Compound  Symmetry  Case  Theory  Result
Ag3SiS4  Pmn21, #31  spin-orbit: if heavy  r2SCAN with the coupling to phonons  Sommerfeld coefficient γ in r2SCAN, with any correction for spin-orbit coupling 25.50 mJ/(mol K²)
hexagonal GaYO3  P63cm, #185  -  r2SCAN+rVV10  bulk modulus 178 GPa
brezinaite (Cr3S4)  C2/m, #12  (100) surface plane  r2SCAN meta-GGA  work function 5.93 eV
ordered Mg0.75Cd0.25S  Pmn21, #31  -  r2SCAN+rVV10  largest coupling of a longitudinal thickness vibration 5.3 %; largest longitudinal piezoelectric strain coefficient 11.8 pC/N; largest longitudinal piezoelectric stress coefficient 0.57 C/m²; largest transverse coefficient e31,f of a clamped film 0.55 C/m²; largest longitudinal piezoelectric voltage coefficient 160.6 mV m/N; largest harvesting figure e31,f²/ε 4.5 GPa